yttrium tantalate (YTaO4) (space group No. 31), (100) face, 8.9 Å thick | HSE06 hybrid DFT | mean NN distance 1.938 angstrom | film thickness measured between the outermost atomic centers 8.561 angstrom | shortest interatomic distance 1.789 angstrom
Mn2CoZn(110) (space group No. 99), 6.0 Å thick | DFT (PBEsol) | mean NN distance 2.376 angstrom | film thickness measured between the outermost atomic centers 4.329 angstrom | shortest interatomic distance 2.248 angstrom
Sc2Cu2Al2InSn (space group No. 65) | rev-vdW-DF2 | mean density of states in a window of roughly ±0.4 eV centred on E_F 0.459 states/eV per atom
In2Ge (space group No. 225) | PET-OMAD-S (machine-learned potential) | formation energy per atom 0.11 eV per atom
Y2Pd3ZnSi4 (space group P-4m2), Au substituting for Pd (4-fold site), 1 in 12 | DFT (PBEsol) | substitution energy 0.71 eV
Pb2Sn2Se3Te (space group No. 47), neutral Te_Sn center, 32-atom supercell, elemental reference states | r2SCAN+SOC (remark: doubtful: it includes the strain energy of another functional's geometry) | formation energy E_f 1.27 eV
Ir2Cu3Al5 (space group C2/m), Ag substituting for Cu (10-fold site), 1 in 12 | r2SCAN meta-GGA | lattice parameter along the a axis 11.97 angstrom | lattice parameter b 4.115 angstrom | cell parameter along the c axis 7.056 angstrom | average bond length at the dopant site (10 nearest neighbors) 2.661 angstrom | ΔV/V (per-atom volumes) 1.538 %
Ta3Nb2Fe(100) (space group No. 65), 9.0 Å thick | PBEsol+DMFT | largest lasting magnetic moment of any d shell in the paramagnetic regime 0.768 μB | largest instantaneous d-shell magnetic moment 2.008 μB | quasi-particle mass in units of the bare band mass 1.329